Crystal & Space group & System & measured & Theory & Remark & Result \\
\hline
CaVP2O7 & P-1 & at 600 K & - & r²SCAN+U & - & grain-interior phonon thermal conductivity parallel to a at 100 nm grain size 1.6 W/m·K; κL along b in a single 100 nm grain 2.0 W/m·K; intragranular κ_lat along the c axis (grain size 100 nm) 1.7 W/m·K \\
baddeleyite-type tantalum oxynitride & - & - & - & r2SCAN & - & dimensionless Fröhlich hole–LO-phonon coupling strength 1.5; electron Fröhlich coupling constant 1.1 \\
ordered Mg0.5Cd0.25Zn0.25S & No. 121 & holes & - & r²SCAN+SOC & - & Seebeck coefficient at 300 K and a carrier concentration of 1e+18 cm⁻³ 631 μV/K; Seebeck coefficient at 300 K and a carrier concentration of 1e+19 cm⁻³ 434 μV/K; Seebeck coefficient at 300 K and a carrier concentration of 1e+20 cm⁻³ 248 μV/K; Seebeck coefficient at 300 K and a carrier concentration of 1e+21 cm⁻³ 100 μV/K \\
Ca2CdP2 & Cmc21 & electrons & - & HSE06+SOC & - & Seebeck coefficient at 900 K and a carrier concentration of 1e+18 cm⁻³ -657 μV/K; Seebeck coefficient at 900 K and a carrier concentration of 1e+19 cm⁻³ -459 μV/K; Seebeck coefficient at 900 K and a carrier concentration of 1e+20 cm⁻³ -269 μV/K; Seebeck coefficient at 900 K and a carrier concentration of 1e+21 cm⁻³ -111 μV/K \\
Ce3(BO3)2Cl3 & P63/m & - & - & r²SCAN+U & - & Ce RMS displacement per axis at 298 K 0.092 Å; B RMS displacement per axis at 298 K 0.083 Å; O RMS displacement per axis at 298 K 0.113 Å; Cl RMS displacement per axis at 298 K 0.114 Å \\
Ca2Sn3O8 & P63mc & at 300 K & - & r2SCAN & - & frequency ω at which the normalized cumulative κL reaches 50% 59 cm⁻¹; frequency ω at which the normalized cumulative κL reaches 90% 161 cm⁻¹ \\
La1 O4 Y1 & No. 8 & evaluated at temperature T = 300 K & - & r2SCAN & - & median mean free path of heat carriers 33 nm; median vg (heat carriers) 3.1 km/s; τ_median of heat-conducting phonons 9.9 ps \\
Ca3 H2 Pb1 & No. 63 & - & - & r2SCAN & without LO-TO splitting & highest Γ-point phonon frequency 1114 cm⁻¹ \\
Cu1 Gd1 Se3 Sr1 & No. 62 & - & - & r²SCAN+rVV10 and PBEsol & - & high-frequency relative permittivity 8.09; ionic dielectric constant ε_ion 7.39; index of refraction 2.84; linear birefringence 0.237; electronic zero-frequency reflectivity R(0) 0.230; electronic polarizability volume 24.6 Å³ per formula unit \\
Nb2Al & P42/mnm & at 300 K & thermal conductivity = 11.8 W/(m K) & r2SCAN & metallic, and in good metals electrons carry most of the heat; the lattice part leaves out scattering by electrons, so may be too high & κL along a 16 W/m·K; lattice thermal conductivity along the b axis 16 W/m·K; κ_lat (c axis) 22 W/m·K \\
β-BaHf(PO4)2 & - & holes & - & r²SCAN+SOC & The holes are so heavy that they may hop rather than move in bands, which the calculation assumes & Seebeck coefficient at 300 K and a carrier concentration of 1e+18 cm⁻³ 809 μV/K; Seebeck coefficient at 300 K and a carrier concentration of 1e+19 cm⁻³ 611 μV/K; Seebeck coefficient at 300 K and a carrier concentration of 1e+20 cm⁻³ 413 μV/K; Seebeck coefficient at 300 K and a carrier concentration of 1e+21 cm⁻³ 215 μV/K \\
Ba6 S1 Se3 Te2 & No. 12 & - & - & r²SCAN+rVV10 and r²SCAN & - & valence-band Fröhlich constant 2.49; binding energy of the hole polaron 54 meV; polaronic hole mass 1.0 mₑ; mean energy of the longitudinal polar phonons 21 meV \\
K2Mg(CO3)2 & R-3m & - & - & r2SCAN & without LO-TO splitting & highest Γ-point phonon frequency 1443 cm⁻¹ \\
ordered ZnTe0.75Se0.25 & No. 215 & - & - & r²SCAN+rVV10 & - & high-frequency edge of the phonon DOS 218 cm⁻¹; highest zone-center longitudinal optical phonon frequency 218 cm⁻¹; mean vibrational frequency 134 cm⁻¹; first-moment Debye temperature 258 K; width of the widest forbidden frequency range between phonon bands 10 cm⁻¹; zero-point vibrational energy 25.0 meV per atom \\
cubic Laves phase ZrW2 & - & - & - & r2SCAN & - & phonon cutoff energy 32 meV \\
Hf1 Pd1 Si1 & No. 62 & holes & - & r²SCAN+SOC & The undoped crystal's own electrons and holes change the coefficient by 10 μV/K or more up to 10²⁰ per cm³ at 300 K, up to 10²¹ at 600 K and up to 10²¹ at 900 K, and the second set's often at heavier doping and lower temperature too. Those values, of which some even have their sign reversed, hang on the overlap, and on giving electrons and holes the same relaxation time. HSE06 gives these bands no gap & Seebeck coefficient at 300 K and a carrier concentration of 1e+18 cm⁻³ -1 μV/K; Seebeck coefficient at 300 K and a carrier concentration of 1e+19 cm⁻³ 1 μV/K; Seebeck coefficient at 300 K and a carrier concentration of 1e+20 cm⁻³ 16 μV/K; Seebeck coefficient at 300 K and a carrier concentration of 1e+21 cm⁻³ 51 μV/K \\
B3AsO6 & C2 & - & - & r2SCAN & - & maximum TSM electromechanical coupling k² 14.6 %; maximum effective transverse piezoelectric stress constant of a clamped thin film 0.97 C m⁻²; maximum piezoelectric energy-harvesting figure of merit (FOM) 4.9 GPa \\
RuMo2Se4 & P-1 & holes & - & HSE06+SOC & - & (PF/τ)_max (300 K) 4.2 ×10¹⁰ W/(m K² s); (PF/τ)_max (600 K) 13 ×10¹⁰ W/(m K² s); (PF/τ)_max (900 K) 22 ×10¹⁰ W/(m K² s) \\
Au1 La1 O1 & No. 129 & - & - & HSE06+SOC & - & Seebeck coefficient at zero doping and 300 K with 1/τ(E) ∝ DOS(E) -247 μV/K; Seebeck coefficient at zero doping and 600 K with 1/τ(E) ∝ DOS(E) -233 μV/K; Seebeck coefficient at zero doping and 900 K with 1/τ(E) ∝ DOS(E) -217 μV/K \\
Ge1 Sn1 Tb1 & No. 63 & - & - & r2SCAN & - & phonon energy at which the cumulative resistivity at 77 K reaches 50% of its total 11 meV \\
Ag2 As1 Cu1 O4 & No. 1 & - & - & r2SCAN & - & Ag-projected mean phonon frequency 81 cm⁻¹; Cu-projected mean phonon frequency 159 cm⁻¹; As-projected mean phonon frequency 307 cm⁻¹; O-projected mean phonon frequency 420 cm⁻¹ \\
Ca2 Ni9 O13 & No. 12 & - & - & r²SCAN+U & - & net magnetization 0.42 Bohr magnetons per atom \\
strontium manganate(VI) & No. 14 & - & - & r²SCAN+U & - & square root of the a-axis mean-square displacement of Sr at 298 K 0.103 Å; r.m.s. amplitude of vibration of strontium parallel to the b axis at 298 K 0.097 Å; 298 K rms displacement ⟨u_c²⟩^(1/2) of strontium atoms 0.098 Å; square root of the a-axis mean-square displacement of Mn at 298 K 0.087 Å; r.m.s. amplitude of vibration of manganese parallel to the b axis at 298 K 0.088 Å; 298 K rms displacement ⟨u_c²⟩^(1/2) of manganese atoms 0.088 Å \\
beta-lead monoxide & - & n-type carriers & - & r²SCAN+SOC & - & (PF/τ)_max (300 K) 10 ×10¹⁰ W/(m K² s); (PF/τ)_max (600 K) 28 ×10¹⁰ W/(m K² s); (PF/τ)_max (900 K) 46 ×10¹⁰ W/(m K² s) \\